1. UFe2B6 (Immm), C substituting for B (3-fold site), 1 in 18: DFT (PBEsol) substitution energy 1.49 eV
2. Ti₇GaN₂ (Fm-3m, No. 225), hydrogen substitutional on nitrogen (H_N), 1 of 8 replaced: DFT (PBEsol) substitution energy 3.55 eV
3. TaAl (I41/amd), Ge substituting for Al, 1 in 18: DFT-LDA (remark: doubtful: it includes the strain energy of another functional's geometry) substitution energy 0.04 eV
4. niobium(II) oxide (Pm-3m, No. 221), aluminum substitutional on niobium (Al_Nb), 1 of 12 replaced: DFT (r2SCAN) substitution energy 0.89 eV
5. ZrNi₂Ge₃ (I4/mmm, No. 139), bismuth substitutional on germanium (Bi_Ge) (5-fold site), 1 of 12 replaced: hybrid DFT (HSE06) substitution energy 1.71 eV
6. MgTiRh₄Zn₂ (P4/mmm, No. 123), gallium substitutional on zinc (Ga_Zn) (site 1 of 2), 1 of 8 replaced: r2SCAN+SOC substitution energy -1.04 eV
7. ordered In₀.₅Ga₀.₅P₀.₃₇₅As₀.₆₂₅ (P3m1, No. 156), selenium substitutional on phosphorus (Se_P) (next to 3 Ga and 1 In), 1 of 9 replaced: r2SCAN+D3(BJ)-ATM substitution energy 0.19 eV
8. Au3Cu (Pm-3m), Sb substituting for Au, 1 in 24: DFT-LDA (remark: doubtful: it includes the strain energy of another functional's geometry) substitution energy 0.51 eV
9. Ca₂MnNi₄Ge₃ (C222, No. 21), yttrium substitutional on calcium (Y_Ca), 1 of 6 replaced: DFT (r2SCAN) (remark: not the ground state) substitution energy -0.91 eV
10. monoclinic lanthanum orthotantalate, silicon substitutional on oxygen (Si_O) (site 4 of 4), 1 of 16 replaced: SevenNet-l3i5 (machine-learned potential) substitution energy 6.95 eV
11. Pd7Au (Fm-3m), Zn substituting for Pd (next to 2 Au and 10 Pd), 1 in 28: DFT-LDA (remark: doubtful: it includes the strain energy of another functional's geometry) substitution energy -1.43 eV
12. MgTi₃C (Pm-3m, No. 221), silver substitutional on magnesium (Ag_Mg), 1 of 7 replaced: r2SCAN+SOC (remark: doubtful: it includes the strain energy of another functional's geometry) substitution energy -0.22 eV
13. SnPtS₂Te₂ (P3m1, No. 156), arsenic substitutional on sulfur (As_S) (site 1 of 2), 1 of 8 replaced: r2SCAN+rVV10 substitution energy 1.01 eV
14. TiNb₂Si₆ (C222, No. 21), arsenic substitutional on silicon (As_Si) (next to 4 Nb, 9 Si and 1 Ti), 1 of 24 replaced: DFT (PBEsol) substitution energy 0.20 eV
15. ordered In₀.₂₅Al₀.₇₅As₀.₁₂₅Sb₀.₈₇₅ (P3m1, No. 156), lead substitutional on indium (Pb_In) (next to 3 As and 1 Sb), 1 of 6 replaced: DFT-LDA (remark: doubtful: it includes the strain energy of another functional's geometry) substitution energy 1.00 eV
16. zinc aluminum telluride (P-42m, No. 111), gallium substitutional on aluminum (Ga_Al), 1 of 8 replaced: SevenNet-l3i5 (machine-learned potential) substitution energy 0.35 eV